Calculated properties

At the DD-r²SCANH level, Sc<sub>2</sub>S<sub>3</sub> in Fddd (external pressure of 1 GPa) shows a calculated smallest direct gap of 2.213 eV. As measured, Sc2S3 (Fddd) at ambient pressure has a band gap of 2.8 eV.